Relaxed structures from a DFT study of these cases:
- the (103)[010] symmetric tilt grain boundary in C11b MoSi2; pulled along its normal at 0 K with the lateral lattice held, 36-site bicrystal 3.2 Å across at its narrowest with boundaries 12 Å apart
- a perfect crystal of C11b MoSi2; pulled normal to (103) at 0 K with the lateral lattice held and no shear, in its smallest cell

They can include metastable forms, forms that only their symmetry keeps from distorting, and reference structures, such as a clean host or a free molecule. Many lattices were held, and may come from another functional. Learned potentials proposed many of the starting structures, and made any amorphous part.

A periodic cell (12 Mo and 24 Si atoms), relaxed in r2SCAN with the lattice held, which leaves a tensile stress of 0.0 GPa along z:
36
Lattice="3.2037 0 0 1.6018 6.1962 0 0 0 24.2603" pbc="T T T"
Si 2.399 0.173 0.007
Si 0.797 2.334 0.007
Mo 2.399 4.344 0.007
Mo 2.459 1.861 2.031
Si 4.032 3.919 2.028
Si 2.432 6 2.027
Si 0.832 1.439 4.04
Mo 4.036 5.583 4.049
Si 2.436 3.525 4.064
Si 2.437 1.043 6.087
Mo 0.833 3.099 6.072
Si 2.436 5.155 6.057
Mo 0.833 0.615 8.095
Si 2.436 2.673 8.08
Si 4.036 4.759 8.104
Si 2.432 0.197 10.117
Si 0.829 2.279 10.116
Mo 2.46 4.336 10.113
Mo 2.4 1.853 12.137
Si 4 3.863 12.138
Si 2.4 6.025 12.137
Si 2.368 0.197 14.157
Si 0.768 2.278 14.158
Mo 2.341 4.336 14.162
Mo 0.763 0.614 16.179
Si 2.364 2.672 16.194
Si 3.967 4.758 16.17
Si 2.363 1.042 18.187
Mo 3.966 3.098 18.202
Si 2.363 5.154 18.217
Si 0.763 1.438 20.235
Si 2.363 3.525 20.211
Mo 3.966 5.582 20.225
Mo 2.34 1.861 22.243
Si 3.97 3.919 22.246
Si 2.367 6 22.247

A periodic cell (12 Mo and 24 Si atoms), relaxed in r2SCAN with the lattice held, which leaves a tensile stress of 12.8 GPa along z:
36
Lattice="3.2037 0 0 1.6018 6.1962 0 0 0 24.9881" pbc="T T T"
Si 2.4 0.196 0.007
Si 0.798 2.337 0.007
Mo 2.4 4.349 0.007
Mo 2.479 1.864 2.101
Si 4.045 3.922 2.083
Si 2.446 6.005 2.098
Si 0.847 1.442 4.156
Si 2.45 3.525 4.195
Mo 4.05 5.582 4.173
Si 2.452 5.151 6.232
Si 2.452 1.038 6.276
Mo 0.848 3.094 6.254
Mo 0.847 0.607 8.335
Si 2.45 2.664 8.313
Si 4.051 4.747 8.352
Si 2.447 0.184 10.409
Si 0.842 2.266 10.425
Mo 2.481 4.325 10.407
Mo 2.4 1.84 12.501
Si 4.003 3.852 12.5
Si 2.4 5.994 12.501
Si 2.352 0.185 14.593
Si 0.753 2.267 14.577
Mo 2.319 4.325 14.595
Mo 0.749 0.607 16.668
Si 2.35 2.664 16.689
Si 3.952 4.747 16.65
Si 2.348 1.038 18.726
Mo 3.951 3.095 18.748
Si 2.348 5.151 18.77
Si 0.749 1.442 20.845
Si 2.35 3.526 20.807
Mo 3.953 5.583 20.828
Mo 2.32 1.864 22.901
Si 3.958 3.923 22.919
Si 2.353 6.005 22.903

A periodic cell (12 Mo and 24 Si atoms), relaxed in r2SCAN with the lattice held, which leaves a tensile stress of 22.4 GPa along z:
36
Lattice="3.2037 0 0 1.6018 6.1962 0 0 0 25.7159" pbc="T T T"
Si 2.401 0.232 0.006
Si 0.799 2.339 0.005
Mo 2.401 4.356 0.006
Si 4.008 3.93 2.134
Mo 2.409 1.874 2.182
Si 2.406 6.018 2.175
Si 0.806 1.453 4.276
Si 2.407 3.534 4.327
Mo 4.009 5.592 4.301
Mo 0.806 3.1 6.435
Si 2.408 5.156 6.404
Si 2.408 1.045 6.466
Si 2.408 2.667 8.543
Mo 0.806 0.609 8.57
Si 4.01 4.749 8.594
Si 2.408 0.182 10.696
Si 0.806 2.27 10.735
Mo 2.412 4.326 10.689
Mo 2.401 1.845 12.864
Si 4.003 3.861 12.863
Si 2.401 5.97 12.864
Si 2.394 0.183 15.032
Si 0.793 2.27 14.991
Mo 2.39 4.327 15.038
Si 3.996 4.749 17.133
Mo 0.793 0.61 17.158
Si 2.394 2.667 17.185
Si 2.395 1.045 19.262
Mo 3.996 3.101 19.292
Si 2.394 5.157 19.323
Si 2.395 3.535 21.401
Mo 3.997 5.592 21.427
Si 0.793 1.453 21.451
Mo 2.394 1.874 23.545
Si 3.998 3.931 23.593
Si 2.396 6.018 23.553

A periodic cell (12 Mo and 24 Si atoms), relaxed in r2SCAN with the lattice held, which leaves a tensile stress of 28.4 GPa along z:
36
Lattice="3.2037 0 0 1.6018 6.1962 0 0 0 26.4437" pbc="T T T"
Si 2.403 0.269 0.003
Si 0.801 2.333 0.003
Mo 2.403 4.359 0.003
Si 4.004 3.933 2.179
Mo 2.403 1.88 2.297
Si 2.403 6.033 2.263
Si 0.801 1.461 4.405
Mo 4.005 5.595 4.437
Si 2.403 3.538 4.461
Mo 4.005 3.101 6.615
Si 2.403 5.156 6.578
Si 2.403 1.047 6.652
Mo 0.801 0.608 8.795
Si 2.403 2.665 8.769
Si 4.005 4.743 8.826
Mo 2.403 4.323 10.935
Si 2.403 0.17 10.968
Si 0.802 2.27 11.05
Mo 2.404 1.844 13.225
Si 4.005 3.87 13.225
Si 2.403 5.935 13.225
Si 0.802 2.27 15.4
Si 2.404 0.171 15.482
Mo 2.403 4.323 15.515
Si 4.005 4.743 17.624
Mo 0.802 0.609 17.655
Si 2.404 2.666 17.681
Si 2.403 1.047 19.798
Mo 0.802 3.101 19.834
Si 2.403 5.156 19.872
Si 0.801 1.461 22.045
Si 2.403 3.538 21.989
Mo 4.005 5.595 22.013
Mo 2.403 1.881 24.153
Si 2.403 6.033 24.188
Si 4.005 3.933 24.271

A periodic cell (12 Mo and 24 Si atoms), relaxed in r2SCAN with the lattice held, which leaves a tensile stress of 32.3 GPa along z:
36
Lattice="3.2037 0 0 1.6018 6.1962 0 0 0 27.1716" pbc="T T T"
Si 2.408 0.299 0.004
Si 0.806 2.317 0.002
Mo 2.407 4.357 0.003
Si 4.009 3.928 2.222
Mo 2.407 1.884 2.437
Si 2.408 6.043 2.365
Si 0.805 1.462 4.543
Si 2.407 3.535 4.601
Mo 4.009 5.593 4.584
Si 2.407 1.046 6.836
Mo 0.805 3.098 6.797
Si 2.407 5.151 6.757
Mo 0.805 0.604 9.01
Si 2.407 2.661 8.991
Si 4.009 4.734 9.049
Si 2.407 0.153 11.228
Mo 2.407 4.312 11.158
Si 0.805 2.267 11.368
Mo 2.407 1.84 13.588
Si 4.008 3.88 13.58
Si 2.406 5.899 13.591
Si 0.806 2.27 15.805
Si 2.407 0.155 15.951
Mo 2.407 4.313 16.022
Si 4.009 4.734 18.128
Mo 0.806 0.604 18.168
Si 2.408 2.662 18.186
Si 2.408 1.046 20.342
Mo 0.806 3.099 20.381
Si 2.408 5.151 20.421
Si 0.806 1.462 22.635
Si 2.408 3.536 22.577
Mo 4.01 5.593 22.594
Mo 2.408 1.884 24.741
Si 2.408 6.043 24.813
Si 4.009 3.929 24.956

A periodic cell (12 Mo and 24 Si atoms), relaxed in r2SCAN with the lattice held, which leaves a tensile stress of 33.7 GPa along z:
36
Lattice="3.2037 0 0 1.6018 6.1962 0 0 0 27.5355" pbc="T T T"
Si 2.408 0.313 0.01
Mo 2.407 4.355 0.002
Si 4.009 3.923 2.236
Si 2.407 6.047 2.427
Mo 2.407 1.886 2.518
Si 0.805 1.463 4.618
Si 2.407 3.535 4.679
Mo 4.009 5.592 4.666
Si 2.407 1.043 6.93
Mo 0.806 3.095 6.892
Si 2.407 5.147 6.851
Mo 0.806 0.598 9.117
Si 2.407 2.656 9.101
Si 4.009 4.728 9.162
Mo 2.408 4.302 11.268
Si 2.407 0.143 11.352
Si 0.806 2.262 11.531
Si 4.01 3.891 13.743
Mo 2.408 1.843 13.77
Si 2.407 5.883 13.779
Si 0.806 2.275 16.003
Si 2.408 0.15 16.197
Mo 2.408 4.311 16.29
Mo 0.806 0.604 18.437
Si 2.408 2.662 18.448
Si 4.01 4.733 18.389
Si 2.408 1.05 20.621
Mo 0.806 3.102 20.663
Si 2.408 5.154 20.7
Si 0.806 1.468 22.932
Si 2.408 3.541 22.872
Mo 4.01 5.598 22.887
Mo 2.408 1.894 25.039
Si 2.408 6.054 25.124
Si 4.01 3.934 25.3
Si 0.806 2.307 27.516

A periodic cell (12 Mo and 24 Si atoms), relaxed in PBEsol with the lattice held, which leaves a compressive stress of 0.6 GPa along z:
36
Lattice="3.197 0 0 1.5985 6.1832 0 0 0 24.2094" pbc="T T T"
Si 2.398 0.142 -0.002
Si 0.799 2.287 -0.002
Mo 2.397 4.3 -0.002
Mo 2.428 1.833 2.022
Si 4.012 3.887 2.016
Si 2.414 5.963 2.016
Si 0.818 1.423 4.025
Si 2.416 3.502 4.045
Mo 4.014 5.556 4.033
Si 2.417 5.14 6.037
Si 2.417 1.035 6.065
Mo 0.818 3.087 6.051
Mo 0.818 0.619 8.069
Si 2.417 2.674 8.056
Si 4.015 4.753 8.076
Si 2.415 0.213 10.085
Si 0.816 2.289 10.085
Mo 2.431 4.343 10.079
Mo 2.398 1.876 12.103
Si 3.995 3.889 12.103
Si 2.398 6.034 12.103
Si 2.38 0.214 14.121
Si 0.782 2.289 14.12
Mo 2.365 4.343 14.127
Mo 0.78 0.62 16.137
Si 3.977 4.753 16.13
Si 2.378 2.674 16.15
Si 2.378 1.036 18.142
Mo 3.977 3.088 18.156
Si 2.378 5.141 18.169
Si 0.78 1.424 20.181
Si 2.379 3.502 20.161
Mo 3.977 5.557 20.174
Mo 2.366 1.834 22.184
Si 3.98 3.888 22.19
Si 2.381 5.963 22.19

A periodic cell (12 Mo and 24 Si atoms), relaxed in PBEsol with the lattice held, which leaves a tensile stress of 11.8 GPa along z:
36
Lattice="3.197 0 0 1.5985 6.1832 0 0 0 24.9357" pbc="T T T"
Si 2.39 0.17 -0.001
Si 0.792 2.293 -0.001
Mo 2.39 4.309 -0.001
Mo 2.43 1.841 2.094
Si 4.01 3.894 2.073
Si 2.413 5.972 2.089
Si 0.816 1.43 4.144
Si 2.414 3.508 4.176
Mo 4.012 5.562 4.158
Mo 0.815 3.089 6.232
Si 2.415 5.141 6.212
Si 2.415 1.037 6.253
Mo 0.814 0.616 8.307
Si 2.413 2.671 8.289
Si 4.012 4.748 8.321
Si 2.411 0.206 10.377
Si 0.811 2.284 10.393
Mo 2.425 4.337 10.371
Mo 2.389 1.87 12.467
Si 3.988 3.886 12.467
Si 2.389 6.008 12.467
Si 0.771 2.284 14.54
Si 2.368 0.206 14.556
Mo 2.354 4.337 14.563
Mo 0.768 0.616 16.626
Si 2.366 2.671 16.644
Si 3.965 4.748 16.612
Si 2.365 1.037 18.68
Mo 3.964 3.089 18.701
Si 2.365 5.141 18.721
Si 0.767 1.431 20.789
Si 2.365 3.508 20.757
Mo 3.964 5.562 20.775
Mo 2.35 1.842 22.839
Si 2.366 5.972 22.845
Si 3.966 3.895 22.861

A periodic cell (12 Mo and 24 Si atoms), relaxed in PBEsol with the lattice held, which leaves a tensile stress of 21.1 GPa along z:
36
Lattice="3.197 0 0 1.5985 6.1832 0 0 0 25.662" pbc="T T T"
Si 2.39 0.194 0.001
Si 0.791 2.287 0.001
Mo 2.39 4.308 0.001
Si 3.989 3.894 2.128
Mo 2.392 1.843 2.182
Si 2.391 5.978 2.167
Si 0.792 1.433 4.269
Si 2.39 3.508 4.31
Mo 3.989 5.562 4.289
Si 2.39 1.035 6.444
Mo 3.989 3.086 6.417
Si 2.39 5.137 6.39
Mo 0.791 0.61 8.545
Si 2.39 2.663 8.524
Si 3.988 4.739 8.565
Si 2.389 0.193 10.667
Si 0.791 2.277 10.705
Mo 2.389 4.328 10.652
Mo 2.39 1.864 12.832
Si 3.988 3.884 12.832
Si 2.389 5.977 12.832
Si 2.39 0.193 14.997
Si 0.791 2.277 14.959
Mo 2.39 4.328 15.013
Mo 0.791 0.609 17.119
Si 2.389 2.663 17.14
Si 3.988 4.738 17.099
Si 2.389 1.034 19.22
Mo 3.987 3.085 19.247
Si 2.389 5.136 19.274
Si 0.79 1.432 21.396
Si 2.389 3.508 21.354
Mo 3.987 5.561 21.376
Mo 2.388 1.843 23.482
Si 3.987 3.894 23.536
Si 2.389 5.978 23.497

A periodic cell (12 Mo and 24 Si atoms), relaxed in PBEsol with the lattice held, which leaves a tensile stress of 27.3 GPa along z:
36
Lattice="3.197 0 0 1.5985 6.1832 0 0 0 26.3882" pbc="T T T"
Si 0.79 2.275 -0.002
Si 3.987 3.889 2.175
Si 2.389 5.987 2.247
Mo 2.389 1.842 2.295
Si 0.79 1.433 4.397
Si 2.388 3.506 4.439
Mo 3.987 5.559 4.422
Si 2.388 1.033 6.626
Mo 3.987 3.082 6.595
Si 2.388 5.131 6.564
Mo 0.79 0.605 8.768
Si 2.389 2.658 8.751
Si 3.987 4.731 8.793
Si 2.388 0.178 10.942
Mo 2.388 4.322 10.896
Si 0.79 2.275 11.014
Mo 2.389 1.859 13.191
Si 3.987 3.889 13.192
Si 2.389 5.945 13.191
Si 2.388 0.178 15.44
Si 0.79 2.275 15.368
Mo 2.388 4.322 15.485
Mo 0.79 0.605 17.613
Si 2.388 2.658 17.631
Si 3.987 4.731 17.588
Si 2.388 1.033 19.756
Mo 3.987 3.082 19.786
Si 2.388 5.131 19.818
Si 2.388 3.506 21.943
Si 0.79 1.433 21.985
Mo 3.987 5.558 21.959
Mo 2.388 1.842 24.086
Si 2.389 5.986 24.135
Si 3.987 3.888 24.208
Si 2.389 0.22 26.385
Mo 2.389 4.305 26.385

A periodic cell (12 Mo and 24 Si atoms), relaxed in PBEsol with the lattice held, which leaves a tensile stress of 31.8 GPa along z:
36
Lattice="3.197 0 0 1.5985 6.1832 0 0 0 27.1145" pbc="T T T"
Si 3.989 3.888 2.219
Si 2.391 6 2.335
Mo 2.391 1.849 2.42
Si 0.792 1.436 4.528
Si 2.39 3.508 4.571
Mo 3.989 5.56 4.561
Si 2.39 5.129 6.738
Si 2.39 1.035 6.807
Mo 3.989 3.082 6.772
Mo 0.792 0.604 8.983
Si 2.391 2.656 8.974
Si 3.989 4.728 9.017
Mo 2.39 4.315 11.123
Si 2.39 0.164 11.211
Si 0.792 2.277 11.326
Si 3.989 3.902 13.549
Mo 2.39 1.859 13.551
Si 2.39 5.921 13.553
Si 0.792 2.279 15.776
Si 2.39 0.166 15.893
Mo 2.39 4.317 15.98
Mo 0.792 0.606 18.12
Si 2.391 2.658 18.129
Si 3.989 4.73 18.086
Si 2.39 1.037 20.296
Mo 3.989 3.084 20.331
Si 2.39 5.131 20.365
Si 2.39 3.51 22.532
Mo 3.989 5.561 22.542
Si 0.792 1.438 22.575
Mo 2.391 1.851 24.683
Si 2.391 6.001 24.769
Si 3.989 3.889 24.883
Si 2.391 0.245 27.11
Si 0.792 2.265 27.106
Mo 2.391 4.307 27.108

A periodic cell (12 Mo and 24 Si atoms), relaxed in PBEsol with the lattice held, which leaves a tensile stress of 33.6 GPa along z:
36
Lattice="3.197 0 0 1.5985 6.1832 0 0 0 27.4777" pbc="T T T"
Si 2.393 0.258 -0.001
Mo 2.393 4.31 -0.002
Si 3.991 3.889 2.243
Si 2.393 6.01 2.391
Mo 2.393 1.857 2.498
Si 0.794 1.442 4.604
Si 2.392 3.514 4.646
Mo 3.991 5.565 4.644
Si 2.392 5.13 6.833
Si 2.392 1.039 6.905
Mo 3.991 3.085 6.871
Mo 0.794 0.606 9.097
Si 2.393 2.656 9.091
Si 3.991 4.729 9.136
Mo 2.392 4.312 11.245
Si 2.391 0.16 11.348
Si 0.793 2.279 11.489
Mo 2.392 1.864 13.736
Si 3.991 3.913 13.722
Si 2.391 5.916 13.743
Si 0.794 2.286 15.98
Si 2.392 0.164 16.131
Mo 2.392 4.317 16.236
Si 3.991 4.732 18.342
Mo 0.794 0.609 18.382
Si 2.392 2.66 18.385
Si 2.392 1.042 20.572
Mo 3.991 3.088 20.609
Si 2.392 5.133 20.644
Si 2.392 3.516 22.829
Mo 3.991 5.567 22.835
Si 0.794 1.444 22.874
Mo 2.392 1.859 24.983
Si 2.393 6.012 25.086
Si 3.991 3.892 25.229
Si 0.795 2.26 27.467

A periodic cell (12 Mo and 24 Si atoms), relaxed in PBEsol with the lattice held, which leaves a tensile stress of 34.4 GPa along z:
36
Lattice="3.197 0 0 1.5985 6.1832 0 0 0 27.6592" pbc="T T T"
Si 2.394 0.265 0.005
Mo 2.393 4.313 0.001
Si 3.992 3.893 2.255
Si 2.394 6.018 2.419
Mo 2.393 1.864 2.533
Si 0.795 1.447 4.639
Si 2.393 3.52 4.684
Mo 3.992 5.57 4.683
Mo 3.992 3.089 6.915
Si 2.393 5.134 6.878
Si 2.393 1.043 6.951
Mo 0.795 0.607 9.148
Si 2.393 2.658 9.144
Si 3.992 4.731 9.191
Mo 2.393 4.312 11.299
Si 2.392 0.16 11.411
Si 0.795 2.282 11.568
Mo 2.393 1.868 13.825
Si 3.992 3.92 13.808
Si 2.392 5.915 13.837
Si 0.794 2.292 16.079
Si 2.393 0.165 16.25
Mo 2.393 4.319 16.364
Mo 0.795 0.612 18.511
Si 2.392 2.662 18.512
Si 3.992 4.734 18.468
Si 2.393 1.048 20.708
Mo 3.991 3.093 20.745
Si 2.393 5.138 20.78
Si 0.795 1.451 23.02
Si 2.393 3.523 22.975
Mo 3.992 5.574 22.977
Mo 2.393 1.867 25.127
Si 2.393 6.02 25.239
Si 3.992 3.896 25.404
Si 0.795 2.261 27.656

A periodic cell (12 Mo and 24 Si atoms), relaxed in RPBE with the lattice held, which leaves a compressive stress of 0.5 GPa along z:
36
Lattice="3.2325 0 0 1.6163 6.2519 0 0 0 24.4785" pbc="T T T"
Si 2.423 0.154 0.002
Si 0.808 2.325 0.002
Mo 2.423 4.36 0.002
Mo 2.497 1.858 2.048
Si 4.077 3.936 2.043
Si 2.463 6.033 2.041
Si 0.85 1.441 4.074
Si 2.467 3.542 4.095
Mo 4.082 5.62 4.081
Si 2.468 1.043 6.136
Mo 0.85 3.119 6.122
Si 2.468 5.194 6.108
Si 2.467 2.696 8.149
Mo 0.849 0.618 8.162
Si 4.083 4.797 8.169
Si 2.462 0.205 10.202
Si 0.844 2.303 10.2
Mo 2.495 4.38 10.195
Mo 2.423 1.88 12.241
Si 4.04 3.914 12.241
Si 2.423 6.085 12.241
Si 2.384 0.206 14.28
Si 0.77 2.304 14.282
Mo 2.351 4.381 14.288
Mo 0.765 0.619 16.321
Si 2.38 2.697 16.334
Si 3.997 4.799 16.313
Si 2.378 1.044 18.347
Mo 3.996 3.12 18.361
Si 2.378 5.196 18.375
Si 0.764 1.442 20.409
Si 2.379 3.543 20.388
Mo 3.996 5.621 20.402
Mo 2.348 1.859 22.435
Si 4.001 3.936 22.44
Si 2.383 6.034 22.442

A periodic cell (12 Mo and 24 Si atoms), relaxed in RPBE with the lattice held, which leaves a tensile stress of 10.8 GPa along z:
36
Lattice="3.2325 0 0 1.6163 6.2519 0 0 0 25.2129" pbc="T T T"
Si 2.421 0.178 0.003
Si 0.804 2.328 0.003
Mo 2.421 4.365 0.003
Mo 2.501 1.863 2.121
Si 4.081 3.941 2.1
Si 2.468 6.04 2.114
Si 0.853 1.446 4.194
Si 2.469 3.545 4.227
Mo 4.085 5.623 4.208
Si 2.472 1.043 6.326
Mo 0.853 3.118 6.305
Si 2.471 5.194 6.285
Mo 0.852 0.614 8.403
Si 2.469 2.691 8.384
Si 4.085 4.791 8.417
Si 2.466 0.196 10.497
Si 0.847 2.296 10.511
Mo 2.498 4.373 10.489
Mo 2.421 1.872 12.609
Si 4.037 3.909 12.609
Si 2.421 6.058 12.609
Si 2.375 0.197 14.72
Si 0.762 2.296 14.707
Mo 2.343 4.374 14.728
Mo 0.757 0.614 16.815
Si 2.373 2.692 16.833
Si 3.989 4.791 16.801
Si 2.37 1.043 18.892
Mo 3.988 3.119 18.912
Si 2.37 5.194 18.932
Si 0.756 1.447 21.024
Si 2.372 3.546 20.991
Mo 3.989 5.623 21.01
Mo 2.34 1.864 23.097
Si 3.993 3.941 23.117
Si 2.374 6.041 23.104
